Simulation summary

MnYSi in P4/nmm, no. 129
functional: RPBE
calculated band gap: 0.00 eV